Calculated properties

compound, space group, case, method, remark, result
ZrC, Fm3̄m, "dissolved Cr, rich limits from the elemental reference phases or the onset of spontaneous vacancy formation, neglecting secondary compound phases", PBEsol on r2SCAN geometries, not checked against measurements, "equilibrium activation energy for diffusion by the interstitial mechanism, relative to its most stable site (Zr-rich limit) 4.63 eV; equilibrium activation energy for diffusion by the interstitial mechanism, relative to its most stable site (C-rich limit) 5.60 eV"
β-Ga₂O₃, C2/m, "W replacing Ga (WGa), net charge 0, electron spin 3/2, host Ga site with 6 bonds to O averaging 2.00 Å, symmetry close to Cs", DD-PBE0 on HSE06 geometries, -, total gallium spin population 0.09 electrons; total oxygen spin population 0.61 electrons; total tungsten spin population 2.30 electrons
"CF₂ on hydroxylated m-ZrO₂ (1̄11) with 2.3 on-top OH, 2.3 bridging OH and 2.3 co-adsorbed H₂O molecules per nm²", -, "molecular adsorption, coverage 0.75 nm⁻²", r2SCAN+rVV10, "not checked against measurements; at best metastable, as a reacted form is lower in r2SCAN+rVV10; a bond of the surface opens", adsorption energy E_ads (negative = exothermic) -1.81 eV
Si₂N₂O, Cmc2₁, "Al–Al defect pair (AlSi–AlSi), energetically preferred configuration in each charge state", DD-r2SCAN, the supercell may bias an open shell's anisotropy; not checked against measurements, "min eig(Pij), elastic dipole tensor, q = +1, EF − E_VBM = 0 (positive for expansion) 5.7 eV; intermediate principal value of the force dipole tensor (elastic dipole, positive for dilation of the crystal) in the +1 charge state, EF at the valence band top 10.7 eV; elastic dipole tensor, max. principal value (q = +1, EF at VBM, > 0 for expansion) 14.2 eV"
"ZrSSe(S-Zr-Se)/PtSe₂ in AbC CbA stacking, ZrSSe on top and its atoms listed from the bottom", -, "site order bottom to top, uppercase = anion, coherently strained layers", rev-vdW-DF2, not checked against measurements, potential step (top vacuum minus bottom vacuum) -256.5 mV
amorphous In-Ga-Zn oxide (In:Ga:Zn = 1:2:1), -, "O atom (bonded to 3 Ga; 3.81 Å from the defect) at interstitial H (charge +1; as a hydroxyl; nearest metals Ga at 2.4 Å, Ga at 2.4 Å, Zn at 2.6 Å, Zn at 2.7 Å and In at 2.8 Å)", HSE06 on r2SCAN geometries, such values missed their lab check; a learned potential made the glass, ¹⁷O C_Q 6.26 MHz
gas-phase dissociation IrCp(vtms)(CO) → IrCp(CO) + SiMe3(vinyl), -, vtms: vinyltrimethylsilane, r2SCAN-D4//ωB97X-D3(BJ), not checked against measurements; a ground state's spin is unsure, BDE at 0 K 2.69 eV
Mo(NH₂)(PF₃)₅* dissociation to Mo(NH₂)(PF₃)₄* + PF₃* on β-Mo₂N(001) (Mo/N termination), -, -, RPBE//rev-vdW-DF2, -, energy barrier for the surface reaction from the adsorbed initial state 1.21 eV
Ge, Fd3̄m, "Cu on Ge's site at the 90° Shockley partial, Burgers vector 1/6⟨112⟩, line along ⟨110⟩, glide plane (111), core structure: glide set, with the single-period reconstruction, one defect per 16.1 Å of line", HSE06 on r2SCAN geometries, "the same calculation in r2SCAN missed its lab check in Si; the clean core has a lower form, which was corrected for; an electronic state is unsure", "binding energy to the dislocation (positive = attractive) for a mid-gap Fermi level, charge state -1 at the core and -2 in the bulk 1.33 eV; dislocation binding energy of the defect with charge -1, positive if attractive 1.36 eV"
beta-SiC, -, "Au replacing Si (AuSi), 3C polytype, charge 0, spin 3/2, about Td symmetry, nucleus: Si with 4 C at 1.88 to 1.89 Å, 6.18 Å from the atom with the most spin, mean of 12 alike", r2SCAN on HSE06 geometries, -, Voronoi spin population of the atom 0.004 electrons
N vacancy near the Si₃N₄/polar-Al₀.₂₅Ga₀.₇₅N interfaces, -, "3.9 Å from interface 1 on the Al₀.₂₅Ga₀.₇₅N side, metal-face Al₀.₂₅Ga₀.₇₅N(0001) in contact with Si₃N₄", r²SCAN, one site in one model; a metastable level in HSE06; the same calculation in HSE06 missed its lab check, "E(+3/+2) − EV, with EV of Al₀.₂₅Ga₀.₇₅N 0.09 eV; E(+2/+1) − EV, with EV of Al₀.₂₅Ga₀.₇₅N 0.06 eV"
the gas-phase dissociative ionization e⁻ + VCl3(NCO) → VCl2(NCO) + Cl⁺ + 2 e⁻, -, -, CCSD(T)//ωB97X-D3(BJ), not checked against measurements; some of this molecule's thresholds have a large triples correction, minimum energy thermochemically required for the reaction at 0 K 16.18 eV
protonolysis reaction ReCl₅ + CH₃CH(CH₃)OH → Re(CH₃CH(CH₃)O)Cl₄ + HCl in the gas phase, -, -, r2SCAN-D4//ωB97X-D3(BJ), the same calculation in ωB97M-V missed its lab check on activation energies; strong spin-orbit coupling is left out, "Δ‡H at 298 K (triplet PES, referenced to separated reactants) -25.1 kJ mol⁻¹"
amorphous In-Zn oxide (In:Zn = 1:5), -, "O atom (bonded to 4 Zn; 3.64 Å from the defect) at an O vacancy holding two H (charge 0; as two H on metals; the missing O was bonded to 4 Zn; nearest metals Zn at 1.9 Å, Zn at 1.9 Å, Zn at 2.3 Å, Zn at 2.4 Å and Zn at 3.1 Å)", r²SCAN, such values missed their lab check; a learned potential made the glass, ¹⁷O C_Q -2.69 MHz; quadrupolar asymmetry 0.33
"polar orthorhombic (Pca21) HfO2 with La on 12.5% of the cation sites, Si on 6.25% of the cation sites and compensating vacancies on 3.12% of the O sites", -, "stress-free, one quasi-random Hf26La4Si2O62 cell", HSE06 on r2SCAN+rVV10 geometries, not checked against measurements, calculated energy band gap (counting any defect levels) 5.8 eV
first-order saddle point on the gas-phase protolysis pathway from SiHI₂OH + H₂O to SiI₂(OH)₂ + H₂, -, reaction path with spin multiplicity 1, ωB97X-D3(BJ), -, length of the Si-H bond being cleaved 1.67 angstrom; MBO of the breaking Si–H bond 0.57; length of the H-O bond being cleaved 1.15 angstrom; MBO of the breaking H–O bond 0.48; Si-O distance (forming bond) 1.80 angstrom; MBO of the forming Si–O bond 0.81
HfO₂ on Al₂O₃ (both amorphous), -, O atom (bonded to 1 H at 0.96 Å and 2 Al at 1.89 to 1.99 Å; bonded to the added H; 2.6 Å into the amorphous Al2O3 from the interface) at interstitial H (charge +1; 1.9 Å into the amorphous Al2O3 from the interface) in a stack, PBEsol ΔSCF on HSE06 geometries, atoms' shifts narrowly missed their lab check; one small model of the interface, "O 1s core-level shift with respect to the mean binding energy in the interior of a-Al₂O₃ without the defect 2.31 eV; ΔE_init(O 1s) relative to the mean binding energy inside defect-free a-Al₂O₃ 1.91 eV; O 1s final-state shift, referenced to the mean peak position in the interior of the pristine amorphous Al₂O₃ 0.40 eV"
second intermediate in the aqueous cleavage of the Si-N bond of Si(OSiH3)(NH2)2-NHSiH3 (a cluster model of silicon oxynitride) by F⁻ with NH4⁺, -, "3 further explicit waters, etchant at 1 mol/L, its parts already together, associative path; at this point: adduct", B3LYP-D4/C-PCM, -, Si–N(leaving group) distance 2.026 angstrom; internuclear separation R(Si–F) of the new bond 1.716 angstrom; angle θ between the newly formed bond and the bond to the leaving group (LG) 178 °
cubic GaAs, -, "native Ga interstitial (Gaᵢ), energetically preferred configuration in each charge state", HSE, -, "variation in defect formation energy with Fermi level at the top of the valence band, charge state +1, isotropic volume change of -1.5% 144 meV; variation in defect formation energy with Fermi level at the top of the valence band, charge state +1, isotropic volume change of +1.5% -138 meV; strain-induced shift in formation energy under -2% in-plane biaxial strain on (001), q = +1, EF = E_VBM 304 meV; strain-induced shift in formation energy under +2% in-plane biaxial strain on (001), q = +1, EF = E_VBM -71 meV; ΔEf (q = +1, EF = E_VBM) at -1% strain under uniaxial stress along [110] 112 meV; ΔEf (q = +1, EF = E_VBM) at +1% strain under uniaxial stress along [110] -20 meV"
a-HfO₂ (6.7 F/nm²), -, "surface Hf atom (bonded to 5 O and F, and to F of the adsorbate; 3.2 Å below the adsorbate-free surface's top heavy atom) beside reacted F2 (split into 2 × F (on Hf)), θ = 0.84 nm⁻²", r2SCAN on r2SCAN+rVV10 geometries, "one small patch, and a learned potential made the glass; the surface is metastable, as it has a lower form; other products may be lower", initial-state Bader charge of Hf (no core hole) 2.70 e; q_Bader(Hf) with the core hole (hole charge included) 2.87 e
"substrate-free Hf₀.₅Zr₀.₅O₂ film 6 cation layers thick, cut parallel to the (110) plane of the tetragonal P42/nmc crystal", -, "3.6 × 3.6 × 5.2 Å cell setting, Hf/Zr ordered in alternate layers, 2 O removed per 26 Å² of each surface and 2 F added per atom removed", one-shot HSE06 on r2SCAN+rVV10 orbitals and geometries, not checked against measurements; the bare film is only metastable; it may have no barrier to the lower form; only metastable, "surface reaction energy for HF on the bare film, per O swapped for 2 F with H₂O eliminated (negative if downhill) -2.599 eV; change in ionization potential relative to the bare film (from the bulk VBM, averaged over both surfaces) 0.16 eV"
amorphous SiBCN containing 8 atomic percent hydrogen (modeled as Si₂₈B₂₄N₅₄C₈H₁₀), -, "reaction Si-N + CH3OH → Si-OCH3 + H-N of one molecule with one Si-N bond, bond selected as typical, Si–N distance 1.78 Å, first shell of 4 N for the attacked Si and 3 Si for the leaving N, Si–N–Si angles involving the bond 111°, 122°", r2SCAN+rVV10, "barely checked against measurements; the glass is a bond-switching model; other bonds change too; this glass's gap and easiest reactions may be those of defects; probably about 0.2 eV too low, to judge by coupled cluster on molecules", reaction barrier measured from the free molecule and the empty glass 2.19 eV; activation energy relative to the molecule's lowest-energy state next to the bond 0.88 eV
cubic Sc₂O₃, -, "vacancy–Al defect pair (VSc–AlSc), charge 0, C1 symmetry, local vibrational mode: the 2nd highest of 2 found about its light atoms, mostly of atoms other than the defect's Al and O", PBEsol at r2SCAN's lattice, "its lab check passed, but had no case like this; may lie within the host's longitudinal optical band", harmonic wavenumber 698 cm-1
amorphous InZnO_x (In/Zn = 1/2), -, "O atom (bonded to 2 In and 1 Zn; 3.71 Å from the defect) at an O vacancy holding one H (charge -1; as H on metal; the missing O was bonded to 1 In and 3 Zn; nearest metals Zn at 1.9 Å, Zn at 2.1 Å, In at 2.3 Å, Zn at 2.4 Å and Zn at 2.8 Å)", r²SCAN, "such values missed their lab check; a learned potential made the glass; it may ionize in a larger cell; metals trap two of the electrons, and in HSE06 such forms are almost never as stable as charge +1", ¹⁷O C_Q 3.55 MHz; quadrupolar asymmetry 0.47
Mo, Im3̄m, "Ru-H pair (Ru on Mo's site and interstitial H), 108-site cell, d_pair = 4.76 Å, 1 host neighbor in common, CN(H–Mo) = 4", r²SCAN, -, shortest H-Mo interatomic distance 1.83 angstrom
corundum (Al₂O₃), -, "Mg–C defect pair (MgAl–CO), energetically preferred configuration in each charge state", DD-r2SCAN, not checked against measurements, Ω_rel at q = 0 9.2 Å3
the gas-phase protolysis Mo(OH)Cl4 + H2O → Mo(OH)2Cl3 + HCl, -, -, transition-state theory with Eckart tunneling on ωB97M-V//ωB97X-D3(BJ), this method missed its lab check on rates, "log10 per-collision reaction probability (HPL, 100 °C) -5.8; log10 per-collision reaction probability (HPL, 200 °C) -5.6; log10 per-collision reaction probability (HPL, 300 °C) -5.5; log10 per-collision reaction probability (HPL, 400 °C) -5.3"
Mg_1 on Ta(110), -, -, r2SCAN+rVV10, -, "shortest distance to an Ta atom at the most stable adsorption site 2.88 angstrom; adatom height at the lowest-energy site, relative to the outermost atom of the clean surface 2.32 angstrom; Bader charge at the most stable site 1.03 e; Hirshfeld spin moment (absolute value) of the adsorbed atom at its global-minimum adsorption site 0.00 μB"
amorphous In-Ga oxide (In:Ga = 1:2), -, "Ga atom (bonded to 5 O at 1.84 to 2.02 Å), defect-free, quenched sample 5", LAK on r2SCAN geometries, such values missed their lab check; a learned potential made the glass, ⁷¹Ga quadrupolar coupling constant C_Q -9.4 MHz
a single Co adatom on Cu(100) with Pd in a quarter of its top layer, -, -, r2SCAN+rVV10, not checked against measurements; the added element's arrangement is assumed, "surface migration energy by the hopping mechanism, easiest direction 0.643 eV; E_exch, barrier for swapping with a top-layer atom 0.916 eV"
amorphous InGaO_x (In/Ga = 2/1), -, "In atom (bonded to 7 O at 2.11 to 2.46 Å), sample 5, generated by quenching, no defect introduced", LAK on r2SCAN geometries, "such values missed their lab check, which had only other elements; a learned potential made the glass", ¹¹⁵In C_Q 122 MHz
"Tl-substituted Si₃Ge (P-4m2, 3.12% of Ge atoms replaced, dopant density 3.8×10²⁰ cm⁻³)", -, "long-range-ordered alloy, regularly spaced neutral dopants, constrained to the pristine r2SCAN cell, no SO coupling", HSE06 on r2SCAN geometries, "not checked against measurements; the mass is rough, as the band is strongly mixed", "doped-to-undoped band velocity ratio at the Fermi surface, corrected for supercell band folding 0.92"